DFT results

With rev-vdW-DF2, we obtain for the surface reaction CH<sub>3</sub>OH(ad) → CH<sub>3</sub>O(ad) + H(ad) on ethylbenzene-modified Ru(0001) (1.3 molecules nm⁻²) (1.59 nm² cell, PhEt: ethylbenzene) (remark: this method missed its lab check on clean surfaces' barriers) an activation barrier from the adsorbed reactant of 0.54 eV and a reverse activation barrier from the separately adsorbed products of 1.18 eV.
With r²SCAN+rVV10//rev-vdW-DF2, we obtain for BOH* → OH* + B* on Mo(111) (remark: the same calculation in rev-vdW-DF2 missed its lab check) an activation barrier from the adsorbed reactant of 0.60 eV.